Simulation summary

Q: What does r²SCAN+rVV10 give for an isolated Nb adatom on one pseudomorphic Nb layer grown on Mo(110) (remark: not checked against measurements; the added element's arrangement is assumed)?
A: The activation energy for adatom hopping along the easiest direction is 0.257 eV.

Q: What does GGA-PBEsol give for an isolated Ru adatom on Ru(0001) biaxially stretched by 3% (remark: not checked against measurements)?
A: The activation energy for adatom hopping along the easiest direction is 0.640 eV.

Q: What does r²SCAN+rVV10 give for a single Mo adatom on Co(0001) with Au in a quarter of its top layer (remark: not checked against measurements; functionals disagree on its spin; the added element's arrangement is assumed)?
A: The activation energy for adatom hopping along the easiest direction is 0.609 eV and the activation barrier for atomic exchange between the adatom and the surface layer is 1.250 eV.

Task: estimate the RPBE result for a single Mo adatom on Cu(100) with Mg in a quarter of its top layer (remark: not checked against measurements; the adatom is metastable, as it's lower once it enters or rearranges the surface; the added element's arrangement is assumed).
Answer: activation energy for adatom hopping along the easiest direction 0.472 eV and activation barrier for atomic exchange between the adatom and the surface layer 0.726 eV

Q: What does GGA-PBEsol give for a single Rh adatom on Rh(111) with Mo in a quarter of its top layer (remark: not checked against measurements; the added element's arrangement is assumed)?
A: The activation energy for adatom hopping along the easiest direction is 0.844 eV.

Q: What does r²SCAN+rVV10 give for a single W adatom on one layer of pseudomorphic Ti on Ta(110) (remark: not checked against measurements; the program warned about an electronic state; the added element's arrangement is assumed)?
A: The activation energy for adatom hopping along the easiest direction is 0.445 eV and the activation barrier for atomic exchange between the adatom and the surface layer is 0.834 eV.

Task: estimate the r²SCAN+rVV10 result for a single Cu adatom on Si(111), with one Cl on each top Si atom (remark: this method missed its lab check on barriers; may depend on the cell and k-mesh).
Answer: activation energy for adatom hopping along the easiest direction 0.068 eV

Q: What does rev-vdW-DF2 give for a single Cu adatom on monolayer h-BN (remark: the same calculation in r2SCAN+rVV10 missed its lab check on barriers)?
A: The activation energy for adatom hopping along the easiest direction is 0.093 eV.

Q: What does HSE06//r²SCAN+rVV10 give for one cobalt atom adsorbed on a 1T-phase SnS2 monolayer (remark: the same calculation in r2SCAN+rVV10 missed its lab check on barriers; may depend on the cell and k-mesh)?
A: The activation energy for adatom hopping along the easiest direction is 0.827 eV.

Task: estimate the RPBE result for one adsorbed Ru atom on an V(110) substrate (remark: the same calculation in r2SCAN+rVV10 missed its lab check on barriers; the slab's magnetism may be an artefact).
Answer: activation energy for adatom hopping along the easiest direction 0.362 eV

Q: What does RPBE give for a single Ru adatom on two layers of pseudomorphic Mo on W(110) (remark: not checked against measurements; the added element's arrangement is assumed)?
A: The activation energy for adatom hopping along the easiest direction is 0.695 eV.

Q: What does GGA-PBEsol give for C_1 on monolayer MoS2 (remark: the same calculation in r2SCAN+rVV10 missed its lab check on barriers; the adatom is metastable, as it's lower once it enters or rearranges the surface; it may sink or react before it hops; assumes that the spin changes freely along the path)?
A: The activation energy for adatom hopping along the easiest direction is 0.366 eV.